Calculated properties

crystal; symmetry; system; functional; remark; result
o-hafnium oxide; Pca21; Mg atom occupying a Hf lattice site complexed with a missing O atom, lowest-energy configuration for each charge state; HSE06; not checked against measurements; "lowest principal value of the elastic dipole (positive if it expands the crystal) (charge -2, Fermi level at the valence band top) -5.1 eV; middle principal value of the elastic dipole (positive if it expands the crystal) (charge -2, Fermi level at the valence band top) -1.9 eV; highest principal value of the elastic dipole (positive if it expands the crystal) (charge -2, Fermi level at the valence band top) 4.2 eV"
InGaZnO4; P2/m; Li on Zn's site, with its cations ordered, in its lowest form at each charge; HSE06; not checked against measurements; "lowest principal value of the elastic dipole (positive if it expands the crystal) (charge -1, Fermi level at the valence band top) -6.2 eV; middle principal value of the elastic dipole (positive if it expands the crystal) (charge -1, Fermi level at the valence band top) -1.8 eV; highest principal value of the elastic dipole (positive if it expands the crystal) (charge -1, Fermi level at the valence band top) -0.6 eV"
wurtzite aluminum nitride; -; Mg atom occupying an Al lattice site, lowest-energy configuration for each charge state; HSE06; not checked against measurements; "lowest principal value of the elastic dipole (positive if it expands the crystal) (charge 0) 2.9 eV; middle principal value of the elastic dipole (positive if it expands the crystal) (charge 0) 9.6 eV; highest principal value of the elastic dipole (positive if it expands the crystal) (charge 0) 9.6 eV"
α-Al2O3; R-3c; interstitial Br, in the lowest form on its migration path; HSE06; "a rival form or path lies close; not checked against measurements"; "lowest principal value of the elastic dipole (positive if it expands the crystal) (charge +1, Fermi level at the valence band top) 28.4 eV; middle principal value of the elastic dipole (positive if it expands the crystal) (charge +1, Fermi level at the valence band top) 44.7 eV; highest principal value of the elastic dipole (positive if it expands the crystal) (charge +1, Fermi level at the valence band top) 51.5 eV"
silicon-I; -; Zn on a lattice site complexed with O at an interstitial site, lowest-energy configuration for each charge state; r²SCAN; -; "lowest principal value of the elastic dipole (positive if it expands the crystal) (charge 0) -10.8 eV; middle principal value of the elastic dipole (positive if it expands the crystal) (charge 0) 10.4 eV; highest principal value of the elastic dipole (positive if it expands the crystal) (charge 0) 11.7 eV"
4H-silicon carbide; -; missing Si atom, lowest-energy configuration for each charge state; DD-r2SCAN; not checked against measurements; "lowest principal value of the elastic dipole (positive if it expands the crystal) (charge -2, Fermi level at the valence band top) 0.6 eV; middle principal value of the elastic dipole (positive if it expands the crystal) (charge -2, Fermi level at the valence band top) 0.6 eV; highest principal value of the elastic dipole (positive if it expands the crystal) (charge -2, Fermi level at the valence band top) 14.7 eV"
low quartz (silica); -; C atom occupying a Si lattice site complexed with a missing O atom, lowest-energy configuration for each charge state; HSE06; "depends on the cell's size; not checked against measurements"; "lowest principal value of the elastic dipole (positive if it expands the crystal) (charge -2, Fermi level at the valence band top) -17.4 eV; middle principal value of the elastic dipole (positive if it expands the crystal) (charge -2, Fermi level at the valence band top) -4.4 eV; highest principal value of the elastic dipole (positive if it expands the crystal) (charge -2, Fermi level at the valence band top) 10.7 eV"
wurtzite gallium nitride; -; Ge atom occupying a Ga lattice site complexed with a missing N atom, lowest-energy configuration for each charge state; r²SCAN; "the pair may not be bound; not checked against measurements"; "lowest principal value of the elastic dipole (positive if it expands the crystal) (charge +2, Fermi level at the valence band top) -1.0 eV; middle principal value of the elastic dipole (positive if it expands the crystal) (charge +2, Fermi level at the valence band top) 3.2 eV; highest principal value of the elastic dipole (positive if it expands the crystal) (charge +2, Fermi level at the valence band top) 4.3 eV"